magnesium vanadium oxide (Mg17V6O32) (R-3m, #166) | hybrid DFT (HSE06) | formation energy from the elements: -2.67 eV atom⁻¹
CrB-type yttrium monosilicide | DFT-PBEsol | mean atomic volume: 21.1 Å³ per atom
Zn3Se2S (Cc) | DD-r²SCANH with spin-orbit coupling | computed bandgap: 3.09 eV
Ba4Mo14N21 (P-6), (0001) surface | DFT (r2SCAN) | specific surface energy: 0.96 J m⁻²
intermetallic LiThCu4 (F-43m, #216), (331)-oriented surface | DFT (r2SCAN) | specific surface energy: 1.44 J m⁻²
lanthanum aluminum telluride (La4AlTe3) (Pm-3m, #221) | DFT (r2SCAN) | bulk modulus: 54 GPa
β-strontium carbodiimide (R-3m, #166) | r²SCAN+rVV10 | bulk modulus: 65 GPa
Ti5N6 (C2/m) | DFT (r2SCAN) | formation energy from the elements: -1.79 eV atom⁻¹
Bi6STe2 (P-3m1, #164) | r²SCAN+rVV10 | shear modulus G: 19 GPa | E-modulus: 47 GPa
thallium aluminum tungsten oxide (TlAl7W12O48) (P1, #1) | DFT (r2SCAN) | computed bandgap: 3.77 eV
Al3C2N3Si2 (R3m, #160) | HSEsol | formation energy from the elements: -1.05 eV atom⁻¹
CO2Sc3 (Cmcm, #63) | DFT (r2SCAN) | density: 4.16 g/cm³ | decomposition energy ΔE_d (compound minus competing phases): 289 meV atom⁻¹ | cohesive energy (E_coh): 6.50 eV atom⁻¹ | N(E_F): 0.26 per eV per atom